Na3AsSe4 (space group No. 217), in the Na3PSe4 lattice / DFT (PBEsol) (remark: without LO-TO splitting) / top zone-centre optical mode: 280 cm-1
Pt4GeSi3 (space group No. 26) / PET-OMAD-S (machine-learned potential) / mean atomic volume: 15 Å³/atom